First-principles data

fluorinated ZnO(10$\bar{1}$0) surface of wurtzite, 11.9 F per nm², Al atom (in C2H6Al; bonded to 2 C, and to F and O of the surface) of reacted AlMe2Cl (split into C2H6Al (on F, O and Zn) and Cl (on Zn)), surface coverage 0.75 nm⁻² by r2SCAN on r2SCAN+rVV10 geometries (remark: the surface is metastable, as it has a lower form; other products may be lower) => ground-state Bader charge of Al 2.39 e, Q$_{Bader}$ of Al (final state, incl. core-hole charge) 2.60 e, number of electrons gained by the adsorbate on core-hole formation from Bader analysis, which overestimates the charge transfer 0.32
bixbyite In$_2$O$_3$ (Ia$\bar{3}$, #206), nitrogen-silicon pair ($\mathrm{N_{O}}$–$\mathrm{Si_{In}}$), most stable geometry for each charge state by HSE06 (remark: not checked against measurements) => lowest (most negative or least positive) strain derivative of the formation energy among defect orientations, (001) biaxial tension, charge state +4, Fermi level at the valence band maximum -230 meV/%, max. slope of formation energy vs. (001) biaxial tensile strain across orientational variants of the defect, q = +4, E$_F$ = VBM 25 meV/%, dE_f/dε for uniaxial stress ∥ [110] (ε > 0 in tension, q = +4, E$_F$ = E$_{VBM}$, min. over orientations) -96 meV/%, formation energy change per unit tensile strain under [110] uniaxial stress, highest value over orientations, q = +4, E$_F$ at the valence band maximum 11 meV/%